[HSE06] TiGeF₆ (#1): theoretical band gap = 4.77 eV
[HSE06] TlAlAs₂S₅ (#1): theoretical band gap = 2.46 eV
[r2SCAN] Y₂GeO₅ (#15): theoretical band gap = 4.76 eV
[r2SCAN] VW₄Ge₂Si (#140): theoretical band gap = 0.00 eV
[HSE06] ordered Rb₀.₅K₀.₅Si (#142): theoretical band gap = 1.76 eV
[r2SCAN] Lu3ThV4O12 (Pm): theoretical band gap = 0.00 eV
[HSE06] CaCN₂ (#194): theoretical band gap = 4.84 eV
[r2SCAN+U] MnMo₂O₄ (#227): theoretical band gap = 2.64 eV